Computed values

DFT-PBEsol predicts that Sr substituting for Sc in ScAl4N5 (I-4m2) (1 in 5) has a ΔE_sub of 4.98 eV.
DFT-HSE06 predicts that a (010)-oriented film of SnCu2S3 (about 11 Å thick, orientation given in the ordered crystal's axes, with oxygen in place of the outermost sulfur) has an electron affinity χ of 4.77 eV.
DFT-HSE06 gives monoclinic NiCoRu (No. 12) a net spin moment of 1.52 Bohr magnetons per atom.
MACE-MPA-0 (machine-learned potential) gives a neutral vacant Al site (Va_Al) (next to 9 Al and 3 Cu) in rhombohedral Al5Cu2 (No. 166) (Al-rich limit, 49-atom supercell) an E_f of 0.68 eV.
optB86b-vdW gives tetragonal Al11Ti5 (No. 99) an electronic DOS in a window of about ±0.4 eV centered on the Fermi energy of 0.474 states/eV per atom.
r²SCAN+D3(BJ)-ATM predicts that monoclinic Al2TiCl8 (No. 15) has a largest local spin magnetic moment μ_spin of 1.641 μB.
DFT-PBEsol predicts that monoclinic Hf5Te8 (No. 12) has an electronic DOS in a window of about ±0.4 eV centered on the Fermi energy of 0.454 states/eV per atom.
DFT-PBEsol gives monoclinic TlAsSe3 (No. 4) a mean atomic volume of 27.8 Å³ per atom.
DFT-PBEsol predicts that a neutral Pd vacancy in ScPdNi2 (P4/mmm) (32-atom cell) has an electronic DOS in a window of about ±0.4 eV centered on the Fermi energy of 0.985 states/eV per atom, a spin polarization near the Fermi level of -14.82 % and a largest local spin magnetic moment μ_spin of 0.176 μB.
HISS predicts that tetragonal BiZnBaSb (No. 139) has an electronic DOS in a window of about ±0.2 eV centered on the Fermi energy of 0.123 states/eV per atom.
DFT (LDA) gives the rhombohedral ScYCSe(11-20) surface (No. 160) (7.1 Å thick layer) an electron affinity χ of 2.96 eV.
DFT-r2SCAN predicts that orthorhombic TiZr5BSb2 (No. 38) has a formation enthalpy of -0.69 eV atom⁻¹.
r²SCAN+rVV10 gives Y incorporated on the Ti sublattice (Y_Ti) in cubic Rh3Ti (No. 221) (12.5% Y-doped) an electronic DOS in a window of about ±0.4 eV centered on the Fermi energy of 0.844 states/eV per atom.
EV93 gives Ca8BiAs3O2 (Amm2) a harmonic average of the effective mass of holes over crystal directions of 0.331 m₀.
MGGAC predicts that the monoclinic AlIn2(001) surface (No. 15) (13.3 Å thick layer) has an electronic DOS in a window of about ±0.2 eV centered on the Fermi energy of 0.411 states/eV per atom.
DFT-r2SCAN gives a neutral vacant Hf site (Va_Hf) in cubic HfMnF6 (No. 225) (32-atom supercell, elemental reference states) (remark: doubtful) an E_f of 14.18 eV.
MACE-MPA-0 (machine-learned potential) predicts that tetragonal AlZnCa4 (No. 123) has a bulk modulus K of 24 GPa.
SG4 gives monoclinic Sb2STe2 (No. 10) (remark: doubtful: the gap is so narrow that the bands may be crossed or inverted) a calculated band gap of 0.12 eV.
DFT-r2SCAN gives triclinic B5P2AsBiSb (No. 1) an electron effective mass of 0.28 m₀.
DFT-r2SCAN gives a (001)-oriented film of InTi (~10 Å slab cut parallel to {10-10} of the hexagonal parent structure, with Cd occupying the outermost In sites) an electronic DOS in a window of about ±0.2 eV centered on the Fermi energy of 0.550 states/eV per atom, a spin polarization near the Fermi level of 3.25 % and a largest local spin magnetic moment μ_spin of 1.473 μB.
DFT-PBEsol predicts that the (100) surface of TaAsO5 (P4/n) (6.6 Å film) has a surface formation energy of 0.94 J m-2.
PET-OMat-S (machine-learned potential) gives the monoclinic CrP2(100) surface (No. 12) (10.6 Å thick layer) a surface formation energy of 1.28 J m-2.
r²SCAN+D3(BJ) predicts that the (11-20) surface of KIrS2 (R-3m) (3.7 Å film) has a surface formation energy of 0.87 J m-2.
DFT-r2SCAN gives P substituting for Se in Ga2Se2Te (I41md) (1 in 12) an a-axis length of 7.307 Å, a c-axis lattice parameter of 10.86 Å, an average bond length at the dopant site (3 nearest neighbors) of 2.339 Å and an atomic volume change ΔΩ/Ω0 of -0.654 %.
DFT-r2SCAN predicts that the (001) surface of Ti2TaNb8 (C2/m) (12.3 Å film) has an electronic DOS in a window of about ±0.2 eV centered on the Fermi energy of 1.392 states/eV per atom.
r²SCAN+SOC gives a neutral vacant La site (Va_La) in tetragonal Cu4LaAsP2 (No. 129) (32-atom supercell, elemental reference states) (remark: doubtful: it includes the strain energy of another functional's geometry) an E_f of 3.78 eV.
r²SCAN+SOC predicts that the tetragonal AlTa2(001) surface (No. 141) (12.9 Å thick layer) has an electron work function of 4.59 eV.
revTPSS predicts that the (110) surface of AgBO2 (I-42d) (8.2 Å film) has an electron affinity χ of 4.11 eV.
MS0 gives tetragonal LuLiS2 (No. 141) a mean atomic volume of 19.2 Å³ per atom.
PBEsol+DMFT gives a neutral vacant Cl site (Va_Cl) in triclinic MnCl2Br2 (No. 2) (supercell size: 30 atoms) a largest screened d-shell local moment in the paramagnetic phase of 4.140 μB and a highest instantaneous on-site magnetic moment of the d electrons of 4.238 μB.
r²SCAN+SOC gives the orthorhombic Pt2WGe3(010) surface (No. 26) (9.3 Å thick layer) an electron work function of 4.72 eV.
PET-OMat-S+D3(BJ) (machine-learned potential) predicts that Ge incorporated on the Al sublattice (Ge_Al) (site 1 of 3) in monoclinic Al3Ga2In3As8 (No. 8) (1 of 9 replaced) has a ΔE_sub of 1.11 eV.